Cl on C's site next to Ti on Si's site in 4H-SiC in P63mc (4H polytype, charge 0, spin 1/2, on the quasi-cubic site of C and the quasi-cubic site of Si, about Cs symmetry, nucleus: C with 3 Si at 1.83 to 1.84 Å and 1 Ti at 2.03 Å, 2.03 Å from the atom with the most spin, mean of 2 alike) was studied in PBEsol on HSE06 geometries (remark: the ground state is unsure), where its isotropic ¹³C hyperfine coupling a equals -6.62 MHz, its axial ¹³C hyperfine coupling b (A∥ = a + 2b) equals 2.68 MHz and its net spin on the atom (in its Voronoi cell) equals 0.031 electrons. Within HSE06, an Al-vacancy complex (Al_{C}–V_{C}) in cubic diamond (carbon) (charge -2, spin 1/2, about C2h symmetry, nucleus: C with 3 C at 1.51 to 1.53 Å and 1 Al at 2.00 Å, 2.72 Å from the atom with the most spin, mean of 2 alike) is found to have an isotropic ¹³C hyperfine coupling a of -5.20 MHz, an axial ¹³C hyperfine coupling b (A∥ = a + 2b) of -0.10 MHz, a net spin on the atom (in its Voronoi cell) of -0.001 electrons, a net s spin on the atom (in its PAW sphere) of -0.001 electrons and a net p spin on the atom (in its PAW sphere) of -0.001 electrons.